DFT results

Within SOGGA, IrRe3 (space group Pm-3m) (remark: doubtful) is found to have a density of states within about 0.2 eV of the Fermi level of 0.661 states/eV per atom and a mean Fermi velocity of 5.654 10⁵ m/s.